When an O atom (bonded to 2 In and 2 Zn at 2.03 to 2.15 Å) in amorphous InGaZnO4 (cooled at 270 K/ps) (defect-free, quenched sample 2) is calculated with DFT-r2SCAN (remark: such values missed their lab check; a learned potential made the glass), the quadrupole coupling C_Q of ¹⁷O is 4.29 MHz and the field-gradient asymmetry η is 0.31.